{"formula": "180° domain wall on (010) in polar orthorhombic (Pca21) ZrO2", "case": "with the tetragonal pattern reversed and the polar layers in register, which is locally Pbca, strained across the polar axis by +3% along a and 0% along b", "xc": "r2SCAN+rVV10", "mean bond length of Zr (inside a domain) [Å]": 2.177, "mean bond length of Zr (at the wall) [Å]": 2.173, "mean bond length of Zr (at the moving wall's transition state) [Å]": 2.164}